Compound	Symmetry	System	Functional	Remark	Result
reaction step from WCl6* and AlH2* to WCl5* and AlH2Cl* on the W(110) facet	-	-	harmonic transition-state theory on rev-vdW-DF2	this method missed its lab check on barriers; only an estimate, as no saddle converged	log10(k_f/s⁻¹) at 200 °C, per site at unit coverages 9.0; log10(k_f/s⁻¹) at 300 °C, per site at unit coverages 9.7; log10(k_f/s⁻¹) at 400 °C, per site at unit coverages 10.2; 300 °C reverse rate constant per site at unit coverages, log10(k/s⁻¹) -24.5
O vacancy in the vicinity of the a-InGaZnO4/a-HfO2 interface	-	4.1 Å into the amorphous InGaZnO4 from interface 2, at a site bonded to 1 Ga + 3 In, Fermi level at the VBM of amorphous InGaZnO4, against O2 molecules	HISS	one site in one model; the defect moves or rebonds away from this site; a nearby site is lower; a lower state of another sort isn't counted; a lower structure may be missing; not checked against measurements	formation energy (q = +2) -3.26 eV
clean copper (111) surface	-	ordered monolayer of the amine C10H6F17N (R-NH2 → RNH2*, R = 1H,1H,2H,2H-perfluorodecyl), 3.04 molecules per nm², 1 per cell	r2SCAN+rVV10 on rev-vdW-DF2 geometries	not checked against measurements	average reaction energy per adsorbate (uncoated surface and gas as reference, negative = favourable) -1.74 eV; φ (uncoated substrate) 4.94 eV
amorphous indium zinc oxide with an atomic In:Zn ratio of 1:2	-	O atom (bonded to 1 In and 3 Zn; 3.44 Å from the defect) at an O vacancy holding two H (charge +2; as one H on metal and a hydroxyl; the missing O was bonded to 2 In and 2 Zn; nearest metals Zn at 1.9 Å, In at 2.0 Å, In at 2.3 Å, Zn at 3.0 Å and Zn at 3.5 Å)	HSE06 on r2SCAN geometries	such values missed their lab check; a learned potential made the glass; the sign means little, as η is near 1	¹⁷O NMR quadrupolar coupling parameter C_Q 2.74 MHz
amorphous InGaZnO4 of low density (5.53 g/cm³)	-	Zn atom (bonded to 4 O; to 5 O without the defect; 3.44 Å from the defect) at an O vacancy (charge 0; the missing O was bonded to 2 In and 1 Zn; nearest metals In at 1.6 Å, In at 1.9 Å, Zn at 3.4 Å, Zn at 3.4 Å and Zn at 3.5 Å)	r²SCAN	such values missed their lab check; a learned potential made the glass	⁶⁷Zn NQCC (C_Q) -23.5 MHz; electric field gradient asymmetry parameter 0.68
the aqueous cleavage of the Si-O bond of Si(CH3)3-OSi(OH)3 (a cluster model of a silylated oxide or low-k film) by water (helped by H2SO4)	-	3 further explicit waters, etchant at 1 mol/L, its parts already together, direct path with no adduct	PBE0-D3(BJ)/SMD//B3LYP-D4	this method missed its lab check	ΔG‡ at 25 °C (maximum rise in G from the reactants or any prior minimum) 90.6 kJ/mol; log10(k_Eyring/s⁻¹) per bond at 25 °C with 1 mol/L pre-associated etchant -3.1
amorphous SiO2 with 4.1 OH groups/nm²	-	C atom (in a molecule with no bond to the surface; bonded to 2 H and 2 C; C-C 1.48 to 1.52 Å) of intact adsorbed butanal, coverage 0.69 per nm²	r2SCAN on r2SCAN+rVV10 geometries	one small patch, and a learned potential made the glass; the surface is metastable, as it has a lower form; at best metastable, as a reacted form is lower	ground-state partial charge on C from Bader analysis 0.02 e; Bader charge on C in the core-hole state, including the charge of the hole -1.10 e; ΔN_Bader of the adsorbate (core-hole state minus ground state, overestimates charge transfer) 0.07
4H-SiC	P63mc, #186	substitutional As impurity at the Si site next to a H interstitial defect, 4H polytype, charge +1, spin 1/2, on the quasi-cubic site of Si, about Cs symmetry, nucleus: H with 1 C at 1.13 Å, part of the defect, 3.51 Å from the atom with the most spin	DD-PBE0 on HSE06 geometries	this charge is never the stable one	isotropic ¹H HFCC a_iso 267 MHz; ¹H anisotropic hyperfine constant b (A∥ = a + 2b) 2.15 MHz; site spin magnetisation (Voronoi-cell integration) 0.114 electrons
N at the Σ3 symmetric tilt boundary with (111) boundary plane and [1-10] tilt axis in fcc Ir	-	one solute atom per 0.77 nm²	r²SCAN	only its sign was checked against measurements	free-surface minus interface segregation energy per solute atom (Rice-Wang, negative = embrittling), with the solute at its as-cleaved surface site -2.86 eV; change in work of separation per unit area (solute left in its as-cleaved position) -0.60 J m-2
one Re atom on defect-free freestanding single-layer InSe	-	where it lands	r2SCAN+rVV10	this method missed its lab check	atom–sheet distance, measured from the sheet's mid-plane 4.31 Å
Hf(HBr)(NH2)Br(ads) → Hf(NH2)Br(ads) + HBr(ads) on mixed-terminated (Hf/N) HfN(100)	-	-	optB88-vdW//rev-vdW-DF2	the same calculation in rev-vdW-DF2 missed its lab check; the program warned about an electronic state; freeing the products takes more than this barrier; only an estimate, as no saddle converged; a reactant or product has no intact minimum	forward activation barrier from the adsorbed reactant 0.10 eV
H-passivated GaN(0001) (2×2) surface with N adatoms	-	neutral As atom on N's site, 1.05 nm² cell	rev-vdW-DF2//r2SCAN+rVV10	r2SCAN+rVV10 missed its lab check	segregation energy from the sixth atomic layer to an adatom's place (negative if favourable) -3.06 eV; segregation energy from the sixth atomic layer to the second atomic layer, negative if favourable -3.45 eV; energy change on moving the atom from the sixth to the fourth layer -0.30 eV